cubic NiSi2 [No. 225], In diffusion by exchange with a vacancy, substituting for Si, as a complex with a vacant Si site; r²SCAN (remark: not checked against measurements; an upper bound; activation energies built on it missed their lab check); barrier to long-range 3D migration: 1.38 eV; highest saddle-point energy for solute jumps, relative to the most stable solute–vacancy pair: 0.54 eV